## yttrium-doped Hf0.5Zr0.5O2, antipolar orthorhombic phase (Pbca), 12.5% of cation sites doped, 3.12% of oxygen sites vacant as compensation, in-plane lattice fixed to the polar phase's (001) plane at -2% biaxial strain, most stable orientation of this phase, one Hf14Zr14Y4O62 special quasirandom structure
DFT-LDA results
remark: not checked against measurements
minimum pseudocubic lattice parameter: 4.935 angstrom
intermediate pseudocubic lattice constant: 5.091 angstrom
length of the longest pseudocubic cell edge: 5.237 angstrom

## C-substituted m-phase ZrO2 (P21/c) with an anion-site C fraction of 3.12% and a compensating O-vacancy fraction of 3.12%, Zr32C2O60 supercell, zero stress
r2SCAN meta-GGA results
remark: not checked against measurements
minimum pseudocubic lattice parameter: 5.175 angstrom
intermediate pseudocubic lattice constant: 5.222 angstrom
length of the longest pseudocubic cell edge: 5.355 angstrom

## polar orthorhombic (Pca21) ZrO2 with Al on 6.25% of the cation sites and Ta on 6.25% of the cation sites, clamped to the polar phase's (001) plane at +2% biaxial strain, in its own lowest orientation, one quasi-random Zr28Al2Ta2O64 cell
DFT-LDA results
remark: not checked against measurements
minimum pseudocubic lattice parameter: 4.916 angstrom
intermediate pseudocubic lattice constant: 5.076 angstrom
length of the longest pseudocubic cell edge: 5.312 angstrom

## non-polar orthorhombic (Pbcn) Hf0.5Zr0.5O2 with Se on 6.25% of the anion sites, fully relaxed, single Hf16Zr16O60Se4 SQS
DFT (PBEsol) results
remark: not checked against measurements
minimum pseudocubic lattice parameter: 5.048 angstrom
intermediate pseudocubic lattice constant: 5.266 angstrom
length of the longest pseudocubic cell edge: 5.718 angstrom

## antipolar orthorhombic Pbca HfO2 with 3.12% uncompensated O vacancies on the O sites, sharing the in-plane lattice of the polar phase's (001) film at -2% biaxial strain, in the orientation where its own energy is lowest, Hf32O62 computational cell
DFT-LDA results
remark: not checked against measurements
minimum pseudocubic lattice parameter: 4.874 angstrom
intermediate pseudocubic lattice constant: 5.079 angstrom
length of the longest pseudocubic cell edge: 5.176 angstrom

## Hf0.5Zr0.5O2:Sr (6.25 cat%) in the monoclinic P21/c phase with compensating V_O on 3.12% of sites, in-plane lattice fixed to the polar phase's (001) plane at +2% biaxial strain, most stable orientation of this phase, one Hf15Zr15Sr2O62 special quasirandom structure
DFT (PBEsol) results
remark: not checked against measurements
minimum pseudocubic lattice parameter: 5.141 angstrom
intermediate pseudocubic lattice constant: 5.154 angstrom
length of the longest pseudocubic cell edge: 5.371 angstrom

## ZrO2 in the polar orthorhombic Pca2_1 phase, εxx = εyy = -1% referred to the polar phase's (011) plane, this phase's own lowest-energy orientation
DFT (PBEsol) results
remark: not checked against measurements
minimum pseudocubic lattice parameter: 5.052 angstrom
intermediate pseudocubic lattice constant: 5.065 angstrom
length of the longest pseudocubic cell edge: 5.204 angstrom

## t-HfO2:Y (P42/nmc) with 12.5% Y on the cation sublattice and 3.12% charge-compensating V_O on the O sublattice, in-plane lattice fixed to the polar phase's (001) plane at +2% biaxial strain, most stable orientation of this phase, one Hf28Y4O62 special quasirandom structure
DFT-LDA results
remark: not checked against measurements; the tetragonal cell is distorted, and is tetragonal only on average
minimum pseudocubic lattice parameter: 5.028 angstrom
intermediate pseudocubic lattice constant: 5.117 angstrom
length of the longest pseudocubic cell edge: 5.291 angstrom

## antipolar orthorhombic Pbca ZrO2 with 3.12% uncompensated O vacancies on the O sites, sharing the in-plane lattice of the polar phase's (111) film at -2% biaxial strain, in the orientation where its own energy is lowest, Zr32O62 computational cell
DFT-LDA results
remark: not checked against measurements
minimum pseudocubic lattice parameter: 4.960 angstrom
intermediate pseudocubic lattice constant: 4.969 angstrom
length of the longest pseudocubic cell edge: 5.171 angstrom

## monoclinic HfO2 (P21/c) alloyed with Y and Mo at 12.5% and 6.25% of the metal sites, respectively, fully relaxed, single Hf26Y4Mo2O64 SQS
DFT (PBEsol) results
remark: not checked against measurements
minimum pseudocubic lattice parameter: 5.126 angstrom
intermediate pseudocubic lattice constant: 5.202 angstrom
length of the longest pseudocubic cell edge: 5.284 angstrom

## La,Ta co-doped antipolar orthorhombic Pbca Hf0.5Zr0.5O2 with 6.25% La and 6.25% Ta on the cation sites, in-plane lattice fixed to the polar phase's (001) plane at +2% biaxial strain, most stable orientation of this phase, one Hf14Zr14La2Ta2O64 special quasirandom structure
r2SCAN meta-GGA results
remark: not checked against measurements
minimum pseudocubic lattice parameter: 4.981 angstrom
intermediate pseudocubic lattice constant: 5.191 angstrom
length of the longest pseudocubic cell edge: 5.397 angstrom

## tetragonal polymorph of Hf0.5Zr0.5O2 (P42/nmc) with 6.25% of its cation sites taken by Al and 6.25% by P, fully relaxed, single Hf14Zr14Al2P2O64 SQS
HSE06 hybrid DFT results
remark: not checked against measurements; the tetragonal cell is distorted, and is tetragonal only on average
minimum pseudocubic lattice parameter: 5.037 angstrom
intermediate pseudocubic lattice constant: 5.066 angstrom
length of the longest pseudocubic cell edge: 5.205 angstrom